DFT results

low-density amorphous InGaZnO4 (5.53 g/cm³), Ga atom (bonded to 4 O; 3.61 Å from the defect) at interstitial H (charge -1; as a hydroxyl; nearest metals Ga at 2.4 Å, Zn at 2.5 Å, Zn at 2.5 Å, Zn at 2.9 Å and Ga at 3.1 Å) | LAK on r2SCAN geometries (remark: such values missed their lab check; a learned potential made the glass; it may ionize in a larger cell; metals trap two of the electrons, and in HSE06 such forms are almost never as stable as charge +1; includes a lasting rearrangement of the glass) | quadrupole coupling C_Q of ⁷¹Ga: 7.4 MHz
amorphous phase of In-Ga-Zn-O with 1:1:2 cation stoichiometry, Ga atom (with a share of the trapped electrons; neighbours O at 1.89, 1.92 and 1.93 Å; nearest metal Ga at 2.47 Å; 1.39 Å from the defect) at an O vacancy (charge 0; the missing O was bonded to 2 Ga and 1 Zn; nearest metals Ga at 1.4 Å, Ga at 1.4 Å, Zn at 2.1 Å, In at 3.1 Å and Zn at 3.2 Å) | LAK on r2SCAN geometries (remark: such values missed their lab check; a learned potential made the glass) | quadrupole coupling C_Q of ⁷¹Ga: 18.7 MHz | field-gradient asymmetry η: 0.70
Ga2O3 with an amorphous structure, Ga atom (bonded to 5 O; 3.78 Å from the defect) at an O vacancy holding two H (charge +2; as one H on metal and a hydroxyl; the missing O was bonded to 3 Ga; nearest metals Ga at 1.8 Å, Ga at 1.9 Å, Ga at 2.2 Å, Ga at 2.8 Å and Ga at 2.9 Å) | HSE06 on r2SCAN geometries (remark: such values missed their lab check; a learned potential made the glass) | quadrupole coupling C_Q of ⁷¹Ga: -19.2 MHz